Computed values

The reaction O-H* + RuO4 → O-RuO3(OH)* at a full inhibitor layer of 1,2,4-triazole (bound by triazole + OH* → C2H2N3* + H2O; 3.4 per nm²) on amorphous SiO2 with 4.1×10¹⁴ OH/cm² (lateral cell area 1.45 nm², under 10 Pa of gas) was studied in transition-state theory on optB88-vdW//r²SCAN+rVV10 (remark: not checked against measurements; an unconfirmed saddle; one patch of a glass that a learned potential made; the slab has a lower form; with estimated vibrations), where its log10 of the rate constant of the reaction from the adsorbed state in s⁻¹ (250 °C) equals -2.8.